DFT results

compound  space group  functional  remark  result
ZrGeSi  Cmcm  r²SCAN  -  energy above competing phases 23 meV/atom; cohesive energy 5.37 eV/atom; states at Fermi level 0.21 per eV per atom
CaTi2SnO6  Amm2  r²SCAN  with spin-orbit coupling  energy above competing phases 41 meV/atom